* ordered In0.25Al0.75N (P3m1), neutral aluminum monovacancy (VAl) (site 5 of 6), pure-element reservoirs, 48-atom supercell: GGA-PBEsol E_form 9.14 eV
* BiFe2O6Sc (R3), neutral bismuth on the scandium site (BiSc), pure-element reservoirs, 40-atom supercell: GGA-PBE E_form 5.79 eV
* MoS4Zr (P-6m2), neutral sulfur monovacancy (VS) (next to 3 Mo), pure-element reservoirs, 24-atom supercell: optB88-vdW (remark: doubtful: it includes the strain energy of another functional's geometry) E_form 3.51 eV
* GeSiSn (P3m1), neutral silicon monovacancy (VSi) (next to 4 Sn), pure-element reservoirs, 24-atom supercell: DFT-LDA (remark: doubtful: it includes the strain energy of another functional's geometry) E_form 1.51 eV
* ordered AlP0.75As0.25 (Amm2), neutral phosphorus monovacancy (VP) (site 1 of 2), pure-element reservoirs, 32-atom supercell: GGA-PBE E_form 4.05 eV
* MgCu2-type SrAl2 (Fd-3m), neutral Sr vacancy, 48-atom cell, Sr-rich: LAK (remark: doubtful: it includes the strain energy of another functional's geometry) E_form 1.83 eV
* NbSe4W (P-6m2), neutral selenium on the tungsten site (SeW), 24-atom supercell at -2.4% equibiaxial strain parallel to (0001), pure elements as reservoirs: DFT-LDA (remark: doubtful: it includes the strain energy of another functional's geometry) E_form 4.63 eV
* AlCu2GaSe4 (I-4), neutral native selenium interstitial (Se_{i}), pure-element reservoirs, 40-atom supercell: optB86b-vdW (remark: doubtful: it includes the strain energy of another functional's geometry) E_form 2.80 eV
* CrFe2NiTi4 (R3m), neutral chromium on the nickel site (CrNi), pure-element reservoirs, 32-atom supercell: PET-OMat-S (machine-learned potential) E_form 0.76 eV
* Au2O (Pn-3m), neutral Au interstitial, 24-atom cell, Au-rich: optB88-vdW E_form 1.44 eV
* Al7Cu (C2/m), neutral aluminum monovacancy (VAl) (site 3 of 4), 24-atom cell, Al-rich growth conditions: r²SCAN E_form 0.87 eV
* ZrN (P63/mmc), neutral Zr vacancy, under +0.8% of biaxial strain in the (0001) plane, 36-atom cell, Zr-rich: LAK (remark: doubtful: it includes the strain energy of another functional's geometry) E_form 3.47 eV
* Zr2InC MAX phase (P63/mmc), neutral Zr-on-In antisite, 32-atom cell, from the pure elements: PET-MAD-S 1.6 (machine-learned potential) E_form 1.46 eV
* NbO6Sr2Ti (P4/mmm), neutral oxygen monovacancy (VO) (next to 1 Nb and 1 Ti), pure-element reservoirs, 30-atom supercell: GGA-PBEsol E_form 6.29 eV
* C3Hf2W2 (R-3m), neutral carbon monovacancy (VC) (next to 3 Hf and 3 W), pure-element reservoirs, 28-atom supercell: SevenNet-0 (machine-learned potential) E_form 0.92 eV
* beta-tin Si, neutral hydrogen interstitial (H_{i}), pure-element reservoirs, 32-atom supercell: r²SCAN (remark: doubtful: it includes the strain energy of another functional's geometry) E_form 0.81 eV